Calculated properties

Crystal	Symmetry	Case	Method	Remark	Result
inward migration of atomic nitrogen at the (100) surface of iridium	-	1.7 N atoms/nm², from its most stable site up to 2.15 Å deep to that 2.15 to 4.3 Å deep	RPBE on rescaled rev-vdW-DF2 geometries	not checked against measurements; the real surface reconstructs, unlike this one; the saddle leads to a state with a displaced host atom; not the effective barrier, as the route passes a lower minimum that would trap the atom	energy of the saddle point relative to the starting site (without zero-point energy) 2.19 eV
orthorhombic Sb2Se3	Pnma	Ni_i defect, with the pure elements as reservoirs	r²SCAN+rVV10 with HSE06 band edges	a lower state may be missing; not checked against measurements	formation energy with Fermi level in mid gap 0.51 eV; most stable charge with Fermi level in mid gap 0.00 e
amorphous SiO2 with a surface F coverage of 4.1 nm⁻²	-	etch step (*O)2SiF2 + ClF3(g) → (*O)SiF3 + *OClF2 (ClF3 breaking the Si-O back bond; once the site has reacted with 1 HF), at the Si that starts bonded to F at 1.56, F at 1.57, O at 1.60 and O at 1.60 Å, whose 1.60 Å bond breaks, 1.45 nm² cell	HSE06-D3(BJ)//r²SCAN+rVV10	not checked against measurements; one patch of a glass that a learned potential made; one site of one small amorphous model; the surface is metastable, as it has a lower form	adsorption energy before reaction (negative if bound) -0.27 eV; reaction energy (from the separated reactants to the product) -0.26 eV; reaction energy (from the separated reactants to the product, at the best site found) -0.86 eV
CF2CCHCCF* → CCCHCCF2* + F* on Al/Cu-terminated θ-CuAl2(101)	-	-	optB88-vdW//rev-vdW-DF2	not checked against measurements	reaction energy (each species adsorbed separately) -1.85 eV
one Cu adatom on strained Au(111) (εxx = εyy = +1.5%)	-	-	transition-state theory on r²SCAN+rVV10	not checked against measurements; the prefactor is assumed, and may be tenfold off	rate per path of exchange with a surface atom (25 °C) 3.9 s⁻¹; rate per path of exchange with a surface atom (100 °C) 940 s⁻¹; rate per path of exchange with a surface atom (250 °C) 490000 s⁻¹; rate per path of exchange with a surface atom (400 °C) 1.6e+07 s⁻¹
h-BN	-	N_B defect, net spin 0 μB at charge +2 and 1 μB at charge +1	r2SCAN meta-GGA	one charge would lose its carrier to a band	mass-weighted displacement ΔQ between the charge states (+2/+1) 0.42 amu^½ Å; largest displacement of an atom between the charge states (+2/+1) 0.04 Å
deposition of solid Rh from RhF6 vapor and 3/2 equiv of gaseous Al(CH3)3 with 3/4 Al(CH3)2F, 3/4 AlF3 and 3 CH3F as gas-phase byproducts	-	-	rev-vdW-DF2	this method missed its lab check, putting depositions too far uphill	electronic reaction energy -9.84 eV; reaction free energy with each gas at 1 bar (200 °C) -10.94 eV; reaction free energy with each gas at 1 bar (300 °C) -11.18 eV; reaction free energy with each gas at 1 bar (400 °C) -11.42 eV
ZrN	Fm-3m	in tension along [110], other stresses relaxed	r2SCAN meta-GGA	past the first instability in r2SCAN	transverse strain (along [001], at 37.5% tensile strain) -6.2 %; transverse strain (along [001], at 40% tensile strain) -6.5 %; transverse strain (along [001], at 42.5% tensile strain) -6.8 %; transverse strain (along [001], at 45% tensile strain) -7.1 %
MgO	Fm-3m	Hg_Mg defect, charge -1, spin 1/2, about Oh symmetry, nucleus: Mg with 6 O at 2.10 to 2.13 Å, 2.97 Å from the atom with the most spin, mean of 12 alike	r²SCAN on HSE06 geometries	-	quadrupole coupling eQVzz/h of ²⁵Mg 2.79 MHz; net spin on the atom (in its Voronoi cell) 0.003 electrons
a Si dangling bond (backed by two N and one O) near the interface of Si2N2O on Si(001)	-	3.4 Å into the amorphous Si2N2O from interface 2, total charge 0, reaction: Si• + HF → Si-F + H	r2SCAN meta-GGA	one path at one site in one model; the released atom ends up bonded, not free; an end point may not be fully relaxed; the reactants have a lower arrangement; not checked against measurements	energy of the initial state relative to the neutral dangling bond alone and HF in the gas 0.14 eV
amorphous In-Ga-Zn oxide (In:Ga:Zn = 3:2:1)	-	O atom (bonded to 3 In and 1 Ga; 2.80 Å from the defect) at an O vacancy holding one H (charge +1; as H on metal; the missing O was bonded to 1 Ga and 3 Zn; nearest metals Ga at 1.8 Å, Zn at 2.1 Å, Zn at 2.4 Å, Zn at 2.5 Å and In at 3.2 Å)	LAK on r²SCAN geometries	such values missed their lab check; a learned potential made the glass	quadrupole coupling C_Q of ¹⁷O 2.54 MHz
zinc-blende GaP	-	Va_P–Te_P pair, charge 0, atom: Ga with 2 P at 2.40 Å, 1 Ga at 2.61 Å and 1 Te at 2.99 Å, 1.9 Å from the defect	r²SCAN ΔSCF	such values missed their lab check, which had only other elements; one k-point can split like atoms by about 0.3 eV	core-level Ga 2p binding-energy shift (relative to the perfect crystal) -0.02 eV; initial-state part of the Ga 2p shift (relative to the perfect crystal) 0.06 eV; final-state (screening) part of the Ga 2p shift (relative to the perfect crystal) -0.08 eV
fluorine-terminated rutile SnO2(110) at 9.3 F nm⁻²	-	reaction Sn(NH2)* + F* + NH3(g) → Sn(NH2)2* + HF(g) at a top Sn atom (originally bonded to 5 O and 1 F), 1.29 nm² cell	HSE06-D3(BJ)//r²SCAN+rVV10	not checked against measurements; a state may be metastable; sensitive to the slab's thickness	reaction energy of the ligand's uptake 1.89 eV
rutile GeO2	-	N_O–Al_Ge pair, charge +1, spin 1/2, about C1 symmetry, nucleus: Ge with 5 O at 1.84 to 1.92 Å and 1 N at 1.94 Å, 1.94 Å from the atom with the most spin	r²SCAN on HSE06 geometries	this charge is never the stable one	net spin on the atom (in its Voronoi cell) -0.006 electrons
hydrogen interstitial defect in amorphous In-Ga-Mg oxide of metal composition In:Ga:Mg = 1:1:1	-	mean over samples	HSE06 (relaxed in HSE06)	a learned potential made the glass; not checked against measurements; the RPA puts such levels lower in energy	transition level below conduction band (+1/-1, between each charge's most stable site, counting only the hydride at -1) -0.56 eV; transition level below conduction band (+1/-1, between each charge's most stable site) -0.14 eV
Co(CH2CHCH2)(CO)3* dissociation to Co(CH2CHCH)(CO)3* + H* at the (0001) surface of cobalt	-	-	harmonic transition-state theory on RPBE//rev-vdW-DF2	it probably has a faster way to split	log10 of the backward rate constant in s⁻¹ (300 °C, per site at unit coverages) 5.8; log10 of the reaction probability per collision from the gas (300 °C) -8.2
amorphous phase of In-Ga-Zn-O with 2:1:3 cation stoichiometry	-	O atom (bonded to 3 In and 1 Zn; 2.96 Å from the defect) at an O vacancy holding one H (charge -1; as H on metal; the missing O was bonded to 2 In and 2 Zn; nearest metals Zn at 1.5 Å, In at 1.7 Å, Zn at 2.1 Å, In at 2.5 Å and In at 3.5 Å)	HSE06 on r²SCAN geometries	such values missed their lab check; a learned potential made the glass; it may ionize in a larger cell; metals trap two of the electrons, and in HSE06 such forms are almost never as stable as charge +1	quadrupole coupling C_Q of ¹⁷O 2.91 MHz
polar orthorhombic (Pca21) ZrO2 with Y on 3.12% of the cation sites and H on 1.56% of the anion sites	-	stress-free, one quasi-random Zr31YO63H cell, uniform polarization reversal with the polar and spacer layers swapping roles	r²SCAN+rVV10	-	volume per cation site (at the transition state) 34.14 Å³; computed band gap (at the transition state) 4.53 eV
AlP (F-43m) with Be on 3.12% of the Al sites (7.6×10²⁰ cm⁻³)	-	periodic array of neutral dopants, at the undoped r2SCAN lattice, no spin-orbit coupling	r2SCAN meta-GGA	not checked against measurements	shift of the valence band edge on doping (aligned at the host's cores) 0.094 eV; spectral weight kept by the valence band edge 98 %; share of the valence band edge on Be 1.0 %; shift of the conduction band edge on doping (aligned at the host's cores) 0.078 eV; spectral weight kept by the conduction band edge 100 %; share of the conduction band edge on Be 0.7 %
free-standing (111) slab of polar orthorhombic (Pca21) ZrO2 with 6 cation layers	-	polar axis c, with 1 × (OH⁻ added on the positive face and H⁺ added on the negative face), doped with 1 Ge for Zr per 46 Å² cell, dopants in the outermost cation layer at the polarization's positive face	one-shot HSE06 on r²SCAN+rVV10 orbitals and geometries	not checked against measurements	solution energy (taking up rutile GeO2 and giving off monoclinic ZrO2) 0.438 eV per Ge
Ga-Zn-O in the amorphous phase (Ga:Zn at. ratio 2:1)	-	O atom (bonded to 3 Ga; 2.72 Å from the defect) at interstitial H (charge -1; as H on metal; nearest metals Ga at 1.6 Å, Zn at 1.8 Å, Zn at 3.0 Å, Ga at 3.4 Å and Ga at 3.4 Å)	r2SCAN meta-GGA	such values missed their lab check; a learned potential made the glass; usually not the lowest form at this charge	quadrupole coupling C_Q of ¹⁷O 5.78 MHz; field-gradient asymmetry η 0.44
the gas-phase protolysis WOF2I2 + HI → WOFI3 + HF	-	-	CCSD(T)//ωB97X-D3(BJ)	the same calculation in ωB97M-V missed its lab check on transition metals' reaction enthalpies	reaction enthalpy at 298 K 24.7 kJ/mol
aqueous-phase reaction between NH2OH and GeH(OH)2(GeH3) forming GeH(OH)2(ONH2) and GeH4	-	undissociated molecules at 1 mol/L in pure water, no explicit solvent	DLPNO-CCSD(T)/CBS//B3LYP-D4 plus ωB97M-V/SMD solvation	checked against only a few measurements	Gibbs energy of reaction at 25 °C -8.1 kJ/mol
initially clean TiN(100) after adsorption of 1.4 I atoms per nm²	-	0.71 nm² cell	r²SCAN+rVV10	-	mean Bader charge (added I bonded to 1 Ti) -0.64 e; mean I-Ti bond length (added I bonded to 1 Ti) 2.768 Å